Formula  System  Theory  Remark  Result
polar orthorhombic (Pca21) ZrO2 with La on 6.25% of the cation sites and Nb on 6.25% of the cation sites  (001) film at -2% biaxial strain, one quasi-random Zr28La2Nb2O64 cell, uniform polarization reversal with oxygen crossing the cation planes, through Pbcm  r2SCAN+rVV10  not checked against measurements  polarization reversal barrier 100.6 meV per formula unit; ΔE(reversed − initial), same dopant site occupancy 1.3 meV per formula unit; c-axis spontaneous polarization, half the polarization change on switching 65.8 μC cm⁻²
a-InGaZnO₄ (6.9 OH/nm²)  band of the bend of OH bonded to In and Zr (the 2nd highest in wavenumber of 3 such; one mode per cell) at the reacting site after the step O-ZrCl3* + H2O → O-ZrCl2(OH)* + HCl (earlier: ZrCl4 binds at O-H and loses Cl as HCl), 1.2 nm² cell  DFT (PBEsol)  not checked against measurements; one small patch, and a learned potential made the glass; other bonds also changed, which the equation doesn't show; the product may have lower forms  I_IR per cell (E ⊥ surface) 45 km/mol
gas-phase reaction WCl5 + Si(NH2)(OSiH3)3 → W(NHSi(OSiH3)3)Cl4 + HCl  second reactant: a molecular model of an amino group on oxide; surface modeled: silicon oxynitride  transition-state theory with Eckart tunneling on PBE0-D3(BJ)//ωB97X-D3(BJ)  not checked against measurements; strong spin-orbit coupling is left out  log₁₀ of the second-order rate constant (cm³ molecule⁻¹ s⁻¹) in the infinite-pressure limit at 100 °C -16.6; log₁₀ of the second-order rate constant (cm³ molecule⁻¹ s⁻¹) in the infinite-pressure limit at 200 °C -16.6; log₁₀ of the second-order rate constant (cm³ molecule⁻¹ s⁻¹) in the infinite-pressure limit at 300 °C -16.6; log₁₀ of the second-order rate constant (cm³ molecule⁻¹ s⁻¹) in the infinite-pressure limit at 400 °C -16.6
amorphous GaZnO_x (Ga/Zn = 5/1)  Ga atom (bonded to 6 O at 1.89 to 2.19 Å) (the higher in coupling of 2 such), defect-free, quenched sample 6  HSE06 on r2SCAN geometries  such values missed their lab check; a learned potential made the glass  nuclear quadrupole coupling constant C_Q of ⁷¹Ga 25.8 MHz
cubic In₂O₃  fluorine–molybdenum defect pair (Fᵢ–Mo_In), charge 0, spin 1, on the In site with 6 O at a mean 2.19 Å, about C1 symmetry, nucleus: In with 6 O at 2.13 to 2.25 Å, 3.34 Å from the atom with the most spin  PBEsol on HSE06 geometries  rough, as it's sensitive to the k-mesh; the isotropic part lacks core polarization  A_iso(¹¹⁵In) 90.2 MHz; axial hyperfine parameter b for indium-115 (with A∥ = a + 2b) 2.39 MHz
β-Si₃N₄(0001) surface with 6.0 NH₂/nm² and 6.0 NH/nm²  reaction Ru(dmbd)(CO)3 → Ru(dmbd)(CO)2* + CO (neutral ligand's displacement; dmbd = 2,3-dimethylbutadiene), 1.50 nm² cell  ωB97M-V//r2SCAN+rVV10  not checked against measurements  E_a,rev (largest minimum-to-saddle rise) 1.11 eV
SiH2Cl2 adsorbed on AlN(0001), with OH on three in four of the top Al atoms and H2O on the rest  coverage 1.00 per nm², reacted: split into SiH2Cl (on O) and Cl (unbound), 1 Si-Cl bond opened  RPBE-D3//r2SCAN+rVV10  not checked against measurements; the slab has an unscreened polarization field; the surface is metastable, as it has a lower form; other products may be lower  adsorption energy of the reacted state relative to the gas-phase molecule (negative if exothermic) -0.96 eV
entrance-channel complex of the gas-phase Mo(C₆H₆)(CO)₂ + CH₃OH → MoH(C₆H₆)(CH₃O)(CO)₂ oxidative addition  singlet  ωB97X-D3(BJ)  -  d(O–H) for the bond broken by the reaction 0.96 Å; O–H Mayer BO (bond cleaved in the reaction) 0.94; Mo–O separation for the bond created by the reaction 2.30 Å; Mayer bond order of the Mo–O bond formed in the reaction 0.26; Mo–H separation for the bond created by the reaction 2.70 Å; Mayer bond order of the Mo–H bond formed in the reaction 0.00